Simulation summary

crystal	space group	system	functional	remark	result
Zn_i in amorphous Zr2Al2O7	-	charge +2, Fermi level at mid-gap, mean over cells' lowest sites	PBEsol on r2SCAN geometries	not checked against measurements; a learned potential made the glass	solution energy referenced to bulk Zn -0.05 eV; solution energy relative to an isolated Zn atom -1.63 eV
non-crystalline CaMgSi2O6	-	one N2 molecule, at one cell's lowest site, centred 2.26 Å from the nearest atom of the undisturbed glass, closest contact N to O 2.43 Å	r2SCAN on r2SCAN+rVV10 geometries	not checked against measurements; a learned potential made the glass	ΔE_sol (free gas → dissolved state, negative if exothermic) 0.79 eV
dinickel silicide	Pnma	substitutional Mo impurity at the Ni site, the lowest of the inequivalent sites	r2SCAN meta-GGA	not checked against measurements	defect formation energy of dissolved Mo, chemical potentials fixed by bulk Mo and bulk Ni 1.01 eV
AlMo3	Pm-3n	substitutional Ga impurity at the Mo site	optB86b-vdW on r2SCAN geometries	not checked against measurements	defect formation energy of dissolved Ga, chemical potentials fixed by bulk Ga and bulk Mo 1.32 eV
Mo2C	Pbcn	Be on Mo's site	RPBE on r2SCAN geometries	not checked against measurements	defect formation energy of dissolved Be, chemical potentials fixed by bulk Be and bulk Mo 1.24 eV
vanadium aluminum carbide	P63/mmc	substitutional Be impurity at the C site	optB86b-vdW on r2SCAN geometries	not checked against measurements	heat of solution of beryllium (references: bulk Be, diamond-phase carbon) 3.20 eV
AlTi2N	P63/mmc	substitutional Pt impurity at the Ti site	RPBE on r2SCAN geometries	not checked against measurements	defect formation energy of dissolved Pt, chemical potentials fixed by bulk Pt and bulk Ti 1.73 eV
molybdenum mononitride	Pnma	substitutional Bi impurity at the Mo site	RPBE on r2SCAN geometries	not checked against measurements; the perfect host can distort, which makes this less sure	defect formation energy of dissolved Bi, chemical potentials fixed by bulk Bi and bulk Mo 5.71 eV
Mo_i in amorphous TiSi2O6	-	charge 0, mean over cells' lowest sites	DD-PBE0 on r2SCAN geometries	not checked against measurements; a learned potential made the glass; charge or spin leaves the guest in some cells; an electronic state is unsure; this method may prefer other sites	solution energy relative to an isolated Mo atom -2.46 eV
an extra Zn atom in amorphous Ta3N5	-	charge +2, Fermi level at mid-gap, mean over cells' lowest sites	r2SCAN meta-GGA	not checked against measurements; a learned potential made the glass	solution energy referenced to bulk Zn -1.58 eV; solution energy relative to an isolated Zn atom -3.05 eV
zirconium disilicide	Cmcm	C interstitial, most stable site, C taken from diamond	RPBE on rescaled r2SCAN geometries	not checked against measurements	solution energy without ZPE correction 2.56 eV
Au_i in amorphous La2O3	-	charge -1, Fermi level at mid-gap, mean over cells' lowest sites	r2SCAN+rVV10 on r2SCAN geometries	not checked against measurements; a learned potential made the glass; the glass settled further in some cells	solution energy referenced to bulk Au 1.13 eV; solution energy relative to an isolated Au atom -2.69 eV
W_i in amorphous LaAlO3	-	charge +4, Fermi level at mid-gap, mean over cells' lowest sites	DD-PBE0 on r2SCAN geometries	not checked against measurements; a learned potential made the glass	solution energy relative to an isolated W atom -6.84 eV
divanadium nitride	P-31m	substitutional Si impurity at the vanadium site	r2SCAN meta-GGA	not checked against measurements	defect formation energy of dissolved Si, chemical potentials fixed by bulk Si and bulk V 2.73 eV
amorphous SiOₓ with x = 1.5 (modelled as Si44O66)	-	one He atom, at one cell's lowest site, centred 2.85 Å from the nearest atom of the undisturbed glass, closest contact He to O 2.87 Å	PBE0-D3(BJ) on r2SCAN+rVV10 geometries	not checked against measurements; the glass is a bond-switching model	ΔE_sol (free gas → dissolved state, negative if exothermic) -0.05 eV
tantalum carbide	Fm-3m	substitutional Pd impurity at the Ta site	PBEsol on r2SCAN geometries	not checked against measurements	defect formation energy of dissolved Pd, chemical potentials fixed by bulk Pd and bulk Ta 4.80 eV